Computed values

We ran r2SCAN meta-GGA on vacancy-mediated migration of Mo in RuSi in Pm-3m (on Ru's site, paired with a vacancy of Ru) (remark: this method missed its lab check; may not be converged with the cell's size; an upper bound) and found that its Q at fixed vacancy concentration is 3.79 eV.